At the LDA (VWN) level, W substituting for Mo (site 2 of 2) in molybdenum mononitride (MoN) (P6₃/mmc) (1 in every 16 substituted) shows a DOS near EF (about ±0.4 eV) of 0.417 states/eV per atom. According to PBEsol, the neutral Ni vacancy in CoNi₃Si₈ (Pm-3m) (periodic cell with 24 atoms) has a DOS near EF (about ±0.4 eV) of 0.271 states/eV per atom. At the LDA level, Cl substituting for S (site 1 of 6) in Mo3ReS6Se2 (Cm) (8.33% Cl) shows a DOS near EF (about ±0.4 eV) of 0.186 states/eV per atom. According to LDA, neutral antisite As on the Mo sublattice in WMoP₃As (Cm) (periodic cell with 36 atoms) has a DOS near EF (about ±0.4 eV) of 0.210 states/eV per atom. At the PBEsol level, Mo4Cr4CN7 (P3m1) (remark: doubtful) shows a DOS near EF (about ±0.4 eV) of 0.577 states/eV per atom. According to SCAN, a neutral B interstitial defect in orthorhombic platinum silicide (Pnma) (periodic cell with 32 atoms) has a DOS near EF (about ±0.4 eV) of 0.262 states/eV per atom. According to PBE, As substituting for Ge (site 2 of 6) in SnSiGe₂ (Pm) (16.7% As-doped) has a DOS near EF (about ±0.4 eV) of 0.202 states/eV per atom. At the PBEsol level, S substituting for C (site 1 of 2) in tungsten semicarbide (W₂C) (P-31m) (1 in every 9 substituted) shows a DOS near EF (about ±0.4 eV) of 0.464 states/eV per atom. At the WC level, neutral antisite Au on the Ni sublattice (next to 1 Au, 3 Cu, 6 Ni and 4 Sn) in Ni₄AuCuSn₂ (R-3m) (periodic cell with 32 atoms) shows a DOS near EF (about ±0.4 eV) of 0.514 states/eV per atom. At the PBEsol level, O substituting for C (next to 2 Nb and 4 Ta) in TaNbCN (Pm) (12.5% O-doped) shows a DOS near EF (about ±0.4 eV) of 0.428 states/eV per atom. According to LDA, the neutral Sn vacancy in SnGe₅ (P3m1) (periodic cell with 24 atoms) has a DOS near EF (about ±0.4 eV) of 0.240 states/eV per atom. According to RPBE, Fe₂SnGe (P-6m2) has a DOS near EF (about ±0.4 eV) of 0.843 states/eV per atom, a spin polarisation in the vicinity of the Fermi level of -33.27 % and a maximum spin magnetic moment on a single atom of 1.777 μ_B. According to PBE, Co₉Cu₅ (P3m1) has a DOS near EF (about ±0.4 eV) of 0.867 states/eV per atom, a spin polarisation in the vicinity of the Fermi level of -54.74 % and a maximum spin magnetic moment on a single atom of 1.651 μ_B. According to PBE, Si₃GeSn₂ (P3m1) has a DOS near EF (about ±0.4 eV) of 0.093 states/eV per atom. At the AM05 level, vanadium substituting for Ta (site 2 of 2) in Ta₃WN₄ (P-6m2) (1 in every 12 substituted) shows a DOS near EF (about ±0.4 eV) of 0.273 states/eV per atom. At the PBE level, As substituting for Te in InBTeF₄ (F-43m) (1 in every 4 substituted) (remark: doubtful: the average over energy may be far from the value at the Fermi level itself, and can even change the other way) shows a DOS near EF (about ±0.4 eV) of 0.272 states/eV per atom. According to PBE, Na substituting for Sc in MgScGe₂ (Amm2) (25% Na-doped) has a DOS near EF (about ±0.4 eV) of 0.415 states/eV per atom. According to PBE, Y substituting for Lu in rock-salt lutetium monoselenide (Fm-3m) (1 in every 16 substituted) has a DOS near EF (about ±0.4 eV) of 0.500 states/eV per atom. According to LAK, Al on a lattice site in BC8 germanium (1 in every 32 substituted) has a DOS near EF (about ±0.4 eV) of 0.124 states/eV per atom. According to PBEsol+SOC, Nb substituting for Ta in BaTaO3 (Pm-3m) (25% Nb) has a DOS near EF (about ±0.4 eV) of 0.245 states/eV per atom. According to PBE+D3, bcc Sn (Im-3m) (remark: doubtful) has a DOS near EF (about ±0.4 eV) of 0.552 states/eV per atom. At the PBEsol level, a neutral O interstitial defect in SnSi₂Ge₃ (P3m1) (periodic cell with 24 atoms) shows a DOS near EF (about ±0.4 eV) of 0.080 states/eV per atom. At the PBE level, Zr₃CN₂ (P-3m1) shows a DOS near EF (about ±0.4 eV) of 0.298 states/eV per atom. According to optB88-vdW, the neutral Te vacancy in HfSTe (P-6m2) (periodic cell with 24 atoms) has a DOS near EF (about ±0.4 eV) of 0.504 states/eV per atom. At the PBE level, BaNbO₃ (R-3m) shows a DOS near EF (about ±0.4 eV) of 0.263 states/eV per atom. At the GFN1-xTB (tight binding) level, CGe4Si7 (Cm) shows a DOS near EF (about ±0.4 eV) of 0.133 states/eV per atom. According to PBEsol, Ti substituting for Sc in L12 scandium trialuminide (Pm-3m) (12.5% Ti-doped) has a DOS near EF (about ±0.4 eV) of 0.330 states/eV per atom. At the PBE level, RhCd₂ (P4/mmm) ((001) biaxial strain, ε∥ = -0.8%) shows a DOS near EF (about ±0.4 eV) of 0.354 states/eV per atom. According to PBEsol, an isolated sheet of LiTa₂S₄ has a DOS near EF (about ±0.4 eV) of 0.357 states/eV per atom. At the rSCAN level, TaMoS4 (P-6m2) shows a DOS near EF (about ±0.4 eV) of 0.321 states/eV per atom. At the r²SCAN level, Zr₂Nb₃C₂N₃ (Cm) shows a DOS near EF (about ±0.4 eV) of 0.318 states/eV per atom. At the PBEsol level, the neutral La vacancy in La₂H₅ (I4₁/amd) (periodic cell with 28 atoms) shows a DOS near EF (about ±0.4 eV) of 0.101 states/eV per atom.